amorphous Al2O3 with 7.2 OH per nm², surface Al atom (bonded to 5 O; 3.6 Å below the adsorbate-free surface's top heavy atom) beside intact adsorbed Ti(OiPr)4, coverage 0.45 per nm² by r2SCAN+rVV10 (remark: one small patch, and a learned potential made the glass; the surface is metastable, as it has a lower form; a bond of the surface opens) => shortest bond length Al-O 1.78 Å, longest bond length Al-O 1.89 Å